Within r²SCAN, a C dopant on a Si site paired with a Sn dopant on a Si site (C_{Si}–Sn_{Si}) in α-quartz silicon(IV) oxide [P3221] (charge 0, C1 symmetry, local vibrational mode: the 2nd highest of 5, in a phonon gap) (remark: the structure may be metastable in r2SCAN) is found to have a share of the mode's kinetic energy (on the defect's C) of 0.36, a share of the mode's kinetic energy (on a nearby O, the higher in share of 2 such) of 0.16, a share of the mode's kinetic energy (on an O 1.39 Å from the defect's C, the higher in share of 2 such) of 0.07, a share of the mode's kinetic energy (on a nearby Si) of 0.06, a share of the mode's kinetic energy (on an O 1.39 Å from the defect's C, the lower in share of 2 such) of 0.04 and a share of the mode's kinetic energy (on a nearby O, the lower in share of 2 such) of 0.03.